lonsdaleite (C), (10-11) facet, hydrogen-terminated film, 4.8 Å thick
functional: PBEsol+D3
ionization potential: 3.99 eV